Calculated properties

When the reaction Si2H6* → 2 SiH3* on Ir(111) precovered with 1.9 hfac per nm² (1.61 nm² cell, hfac: hexafluoroacetylacetonate) is calculated with RPBE//rev-vdW-DF2 (remark: not checked against measurements; an adsorbed state may be short-lived; only a state on top of the layer, and a chemisorbed one may have been missed; it may split as it lands; a bond is so stretched that an adsorbate may be little more than its pieces), the reaction energy with each species adsorbed separately is -1.58 eV.

When the reaction PH* → P* + H* (decomposition of an adsorbed fragment; the group's H moves to a surface Ge atom that is bonded to its site) bridging neighbouring atoms of two dimers in one row (Ge and Ge) on otherwise clean germanium (001)-(2×1) surface (2.56 nm² simulation cell) is calculated with r²SCAN+rVV10 (remark: not checked against measurements; the surface rearranged as it relaxed), the reaction energy to the product, at the best site found is -0.26 eV.

We ran optB88-vdW//rev-vdW-DF2 on HCO* dissociation to CH* + O* at the (100) surface of rhodium (remark: not checked against measurements) and found that its reaction energy with each species adsorbed separately is -0.15 eV.

We ran optB88-vdW//rev-vdW-DF2 on the decomposition of surface-bound CH3CH2OH to surface-bound CH3CH2O and H on Ru(0001) with 2.9 coadsorbed CH2CHCH2 per nm² (periodic surface cell of 1.02 square nanometres) (remark: not checked against measurements) and found that its reaction energy with each species adsorbed separately is -0.70 eV.

We ran rev-vdW-DF2 on the reaction Zr(CH3)2Cp2* → Zr(cyclo[CCHCHCHCH])(CH3)2(Cp)* + H* on Al-terminated D023-ZrAl3(110) (remark: this method puts whole depositions too far uphill) and found that its reaction energy with each species adsorbed separately is -0.36 eV.